DFT results

Compound, Space group, System, Functional, Remark, Result
Hg₂BeTe₃, "Cmc2₁, no. 36", Gd_Hg center, r²SCAN+rVV10 with HSE06 band edges, 4f levels left out, (+1/0) defect level above the top of the valence band 1.21 eV; (+1/0) defect level below the bottom of the conduction band 0.01 eV
SrMg₂N₂, "P-3m1, no. 164", V_N center, r²SCAN with HSE06 band edges, further charges may be stable, (+3/+2) defect level above the top of the valence band 0.27 eV; (+3/+2) defect level below the bottom of the conduction band 2.65 eV; (+2/+1) defect level above the top of the valence band 1.11 eV; (+2/+1) defect level below the bottom of the conduction band 1.80 eV; (+1/0) defect level above the top of the valence band 2.90 eV; (+1/0) defect level below the bottom of the conduction band 0.01 eV
BaAu2O4, I41/a, Au vacancy, r²SCAN with HSE06 band edges, -, (+1/0) defect level above the top of the valence band 0.97 eV; (+1/0) defect level below the bottom of the conduction band 2.13 eV; (0/−1) defect level above the top of the valence band 1.60 eV; (0/−1) defect level below the bottom of the conduction band 1.49 eV; (−1/−2) defect level above the top of the valence band 2.27 eV; (−1/−2) defect level below the bottom of the conduction band 0.83 eV
α-TiNBr, Pmmn, Fe on Ti's site, r²SCAN+rVV10 with HSE06 band edges, further charges may be stable, (0/−1) defect level above the top of the valence band 0.82 eV; (0/−1) defect level below the bottom of the conduction band 0.78 eV